According to optB88-vdW//rev-vdW-DF2, AlH2(CH3)(ads) on Al-terminated CuAl2(001), θ phase (remark: the same calculation in rev-vdW-DF2 missed its lab check) has an adsorption energy (negative if bound) of -1.89 eV and a formation energy (against Al(s), CH4(g) and H2(g)) of -0.48 eV.
At the rev-vdW-DF2 level, NH3 on tetragonal MoSi2(112) with Si termination (remark: this method missed its lab check) shows an adsorption energy (negative if bound) of -0.94 eV.
At the HSE06-D3//r2SCAN+rVV10 level, Si(100)-(2×1) with one H on each dimer atom and adsorbed Mo(CO)6 (molecular adsorbate, areal density 0.85 nm⁻²) (remark: not checked against measurements) shows an adsorption energy (negative if bound) of -0.55 eV.
At the vdW-DF2 level, CO2/W(110), clean surface (molecular adsorbate, areal density 0.88 nm⁻²) (remark: the same calculation in r2SCAN+rVV10 missed its lab check; at best metastable, as a reacted form is lower in r2SCAN+rVV10) shows an adsorption energy (negative if bound) of -0.94 eV.